FeIr5 (Cm) by r2SCAN -> intraband plasma frequency 4.29 eV, root-mean-square Fermi velocity 3.29 ×10⁵ m/s, resistivity–mean free path product (ρλ) 10.1 ×10⁻¹⁶ Ω m², min. plasma freq. 2.83 eV, Drude plasma energy (maximum over directions) 6.11 eV, ρλ product along the best axis 5.61 ×10⁻¹⁶ Ω m²
Sc5Zr4N10 (C2/m) by r2SCAN -> bare intraband plasma frequency ħω_p 2.76 eV, minimum unscreened plasma energy over polarizations 2.34 eV, lowest volume plasmon energy E_p 1.15 eV, transparency bandwidth above the plasmon resonance 0.83 eV, percentage of solar radiation absorbed by an opaque slab 70 %, T_lum (film thickness 10 nm) 59 %
MnPu2N2Te2 (C2/m, #12) by r2SCAN -> first-neighbor distance r(Mn–N) 1.97 Å, first-neighbor distance r(Pu–N) 2.23 Å, first-neighbor distance r(Mn–Te) 2.97 Å
Ba2GaAl4Ge3 (P-4m2, #115) by r2SCAN -> main component V_zz of the EFG tensor at Ba -0.97 ×10²¹ V/m², EFG asymmetry parameter η at the Ba site 0.15, magnitude of C_Q(Ba) 5.51 MHz, highest-frequency Ba NQR line 2.77 MHz, main component V_zz of the EFG tensor at Ga -6.76 ×10²¹ V/m², EFG asymmetry parameter η at the Ga site 0.00